[DFT (r2SCAN)] NbHf2TiO8 (Cmmm), neutral vacant O site (next to 2 Hf and 1 Ti), 24-atom cell: average outward displacement of the defect's nearest neighbors = -0.046 angstrom, maximum host-atom displacement Δr_max = 0.099 angstrom
[HSE06+D3(BJ)] ordered W0.6Mo0.4S1.4Se0.6 (Cm) (remark: doubtful: it includes the strain energy of another functional's geometry): ΔHf = -0.92 eV atom⁻¹
[r2SCAN-L] NbAu3Te4 (P-43m): calculated max. energy gap near EF = 1.105 eV, calculated energy of the lowest unoccupied state relative to the highest occupied state = 1.105 eV
[DFT (r2SCAN)] InAg8Au2 (C2/m): ΔHf = -0.06 eV atom⁻¹
[PET-OMat-S (machine-learned potential)] ordered Zr0.5Ti0.5TaGe (Cmcm): incompressibility = 144 GPa
[r2SCAN+SOC] AgBaSi (P6_3/mmc), (11-20) face, 4.4 Å film: D(E) averaged from about 0.2 eV below to about 0.2 eV above EF = 1.020 states/eV per atom
[DFT (LDA)] ZnCs2F5 (P4/mmm): ΔHf = -2.65 eV atom⁻¹
[DFT (r2SCAN)] In3BiSSeTe4 (Cm): calculated bandgap = 0.00 eV